{"compound": "Mg2HgSe3", "space_group": "Cc", "method": "r²SCAN and r²SCAN+rVV10", "remark": "signs depend on the cell's orientation", "electrons' part of the Pockels coefficient (r33) [pm/V]": 3.68, "electrons' part of the Pockels coefficient (r21) [pm/V]": 2.44, "electrons' part of the Pockels coefficient (r62) [pm/V]": 2.43, "electrons' part of the Pockels coefficient (r23) [pm/V]": -1.75, "electrons' part of the Pockels coefficient (r11) [pm/V]": -2.34, "electrons' part of the Pockels coefficient (r51) [pm/V]": -1.56}
{"compound": "Sn3As2S6", "space_group": "P-3", "system": "hole carriers", "method": "r²SCAN + SOC", "remark": "The undoped crystal's own electrons and holes change the coefficient by 10 μV/K or more up to 10¹⁸ per cm³ at 600 K and up to 10¹⁹ at 900 K, and the second set's often at heavier doping and lower temperature too. Those values hang on the gap, and on giving electrons and holes the same relaxation time. r2SCAN usually makes a gap too narrow. HSE06 gives these bands a gap of 0.76 eV", "Seebeck coefficient at 600 K (doping 1e+18 per cm³) [μV/K]": 293, "Seebeck coefficient at 600 K (doping 1e+19 per cm³) [μV/K]": 217, "Seebeck coefficient at 600 K (doping 1e+20 per cm³) [μV/K]": 77}
{"compound": "InGa2N3", "space_group": "Cmc21", "method": "r²SCAN", "highest polar longitudinal frequency [cm-1]": 704}
{"compound": "double perovskite LiLa2TaO6", "method": "r²SCAN", "rms displacement at 298 K (Ta, a) [Å]": 0.066, "rms displacement at 298 K (Ta, b) [Å]": 0.068, "rms displacement at 298 K (Ta, c) [Å]": 0.065, "rms displacement at 298 K (O, a) [Å]": 0.090, "rms displacement at 298 K (O, b) [Å]": 0.092, "rms displacement at 298 K (O, c) [Å]": 0.090}
{"compound": "C6H3CsN2O6", "space_group": "P-1", "method": "r²SCAN + SOC", "remark": "The holes are so heavy that they may hop rather than move in bands, which the calculation assumes", "undoped conductivity over relaxation time (900 K) [×10¹⁸ per Ω m s]": 0.00023}
{"compound": "BSeF", "space_group": "R3m", "method": "r²SCAN and r²SCAN+rVV10", "electronic permittivity": 4.46, "ionic permittivity": 1.24, "refractive index": 2.11, "birefringence": 0.720, "reflectance below the gap": 0.128, "electronic polarisability [Å³ per formula unit]": 6.08}
{"compound": "MgSnSe2", "space_group": "R-3m", "method": "r²SCAN", "mean on site force constant (Mg) [N/m]": 48, "mean on site force constant (Sn) [N/m]": 50, "mean on site force constant (Se) [N/m]": 61}
{"compound": "CaTi(BO3)2", "space_group": "R-3", "system": "electrons", "method": "HSE06 + SOC", "remark": "The electrons are so heavy that they may hop rather than move in bands, which the calculation assumes", "Seebeck coefficient at 900 K (doping 1e+18 per cm³) [μV/K]": -896, "Seebeck coefficient at 900 K (doping 1e+19 per cm³) [μV/K]": -698, "Seebeck coefficient at 900 K (doping 1e+20 per cm³) [μV/K]": -500, "Seebeck coefficient at 900 K (doping 1e+21 per cm³) [μV/K]": -301}
{"compound": "InAl2Sb3", "space_group": "Cc", "method": "HSE06 + SOC", "undoped Seebeck coefficient (best conducting, 900 K) [μV/K]": -309, "undoped Seebeck coefficient (second, 900 K) [μV/K]": -246, "undoped Seebeck coefficient (third, 900 K) [μV/K]": -155}
{"compound": "CaSnF6", "space_group": "Fm-3m", "method": "r²SCAN", "highest mode slope [cm-1/GPa]": 12.3, "highest mode Gruneisen parameter": 1.20, "least Gruneisen parameter of modes from 50 cm-1": -1.6, "bulk modulus [GPa]": 62}
{"compound": "Ca2MgAsP", "space_group": "Cmc21", "system": "electrons", "method": "r²SCAN + SOC", "Seebeck coefficient at 900 K (doping 1e+18 per cm³) [μV/K]": -588, "Seebeck coefficient at 900 K (doping 1e+19 per cm³) [μV/K]": -392, "Seebeck coefficient at 900 K (doping 1e+20 per cm³) [μV/K]": -211, "Seebeck coefficient at 900 K (doping 1e+21 per cm³) [μV/K]": -99}
{"compound": "Mg2GaO2(BO3)", "space_group": "Pbam", "method": "r²SCAN", "remark": "without LO-TO splitting", "highest zone-center phonon frequency [cm⁻¹]": 1376}